DFT results

AlCsGeSn4 (space group I-4m2), temperature: 300; Boltzmann equation in PET-MAD, on a structure that the potential relaxed and DFT didn't; average phonon broadening relative to mode frequency at 300 K from the BTE with a machine-learning force field 1.79 %; relative coherence contribution to the lattice thermal conductivity at 300 K (BTE, machine-learned potential) 2.34 %; relative weight of the four-phonon channel in the scattering of phonons that carry heat, from MLIP-based Boltzmann transport at 300 K 28.7 %; phonon MFP at 50% of cumulative κ_L at 300 K from the Boltzmann transport equation with an MLIP 44.0 nm
CsO3Pb2Tl (space group P2_13), temperature: 300; Boltzmann equation in PET-MAD, on a structure that the potential relaxed and DFT didn't; average phonon broadening relative to mode frequency at 300 K from the BTE with a machine-learning force field 10.28 %
AgAl3KNaTe6 (space group C2/c), temperature: 300; Boltzmann equation in PET-MAD, on a structure that the potential relaxed and DFT didn't; average phonon broadening relative to mode frequency at 300 K from the BTE with a machine-learning force field 10.46 %
I3Tl (space group Pnma), temperature: 300; Boltzmann equation in PET-MAD, on a structure that the potential relaxed and DFT didn't; average phonon broadening relative to mode frequency at 300 K from the BTE with a machine-learning force field 21.79 %